PBEsol gives Mo<sub>4</sub>W<sub>2</sub>Ta (space group I4mm, #107) (remark: without LO-TO splitting) a highest phonon wavenumber at q = 0 (without LO–TO splitting) of 266 cm^-1.